When the (011) surface of Li2BiSbO6 (Pnn2) is calculated with r²SCAN (remark: may be polar), the surface formation energy is 1.12 J m⁻². When the (124) surface of GaSi3C3N (Amm2) is calculated with r²SCAN, the surface formation energy is 2.82 J m⁻². When a (101̄2)-oriented surface of TaHfCN (P6₃mc) is calculated with r²SCAN, the surface formation energy is 2.63 J m⁻². When a (110)-oriented surface of Ti₄Os₂O (titanium osmium oxide) (Fd3̄m) is calculated with r²SCAN, the surface formation energy is 2.32 J m⁻². We ran r²SCAN on a (011̄2)-oriented surface of CuNiO₂ (copper nickel oxide) (R3̄m) and found that its surface formation energy is 0.75 J m⁻². We ran r²SCAN on a (114)-oriented surface of TaNb₂Ni₉ intermetallic (I4/mmm) (spin-paired calculation) and found that its surface formation energy is 2.66 J m⁻². When a (310)-oriented surface of Zr₃NbAs₄ (zirconium niobium arsenide) (Pm3̄m) is calculated with r²SCAN, the surface formation energy is 0.92 J m⁻². When a (001)-oriented surface of Ba₂CdTe₃ (barium cadmium telluride) (Pnma) is calculated with r²SCAN+rVV10, the surface formation energy is 0.44 J m⁻². We ran r²SCAN on the (112) surface of VCoP (Pnma) and found that its surface formation energy is 2.26 J m⁻². When a (001)-oriented surface of Ga₂BeSiN₄ (Pc) is calculated with r²SCAN (remark: may be polar), the surface formation energy is 2.63 J m⁻². When a (101̄4)-oriented surface of Ti₃Fe₅Ge₂ (titanium iron germanide) (R3̄m) (spin-paired calculation) is calculated with r²SCAN (remark: may be polar), the surface formation energy is 3.17 J m⁻². When a (111)-oriented surface of AlGa₆As₄Te₄ (F4̄3m) is calculated with r²SCAN+rVV10, the surface formation energy is 0.55 J m⁻². When a (0001)-oriented surface of U₂CN₂ (P3̄m1) is calculated with r²SCAN, the surface formation energy is 1.09 J m⁻². We ran r²SCAN+rVV10 on a (111)-oriented surface of Be₂Hg₁₆GdLiSe₂₀ (P1) and found that its surface formation energy is 0.39 J m⁻². When a (0001)-oriented surface of NbGaSi₂N₄ (P6̄m2) is calculated with r²SCAN, the surface formation energy is 0.31 J m⁻². We ran r²SCAN+rVV10 on a (110)-oriented surface of Rh₂Pd₂ZnIn₃ intermetallic (Pn3̄m) and found that its surface formation energy is 1.32 J m⁻².